Computed values

| compound | symmetry | method | result |
|---|---|---|---|
| nickeline (NiAs) | P63/mmc | r2SCAN | bulk modulus B0 149 GPa |
| triclinic MnGaV2O8 | P-1 | r²SCAN+U | G 57 GPa; modulus of elasticity 150 GPa |
| cubic Hf3ZrTa4Nb8 | Pm-3m | PBEsol | G 36 GPa; modulus of elasticity 101 GPa |
| monoclinic Ca5CuO6 | C2/m | r²SCAN+U | density 3.81 g/cm^3; energy relative to competing phases 79 meV/atom |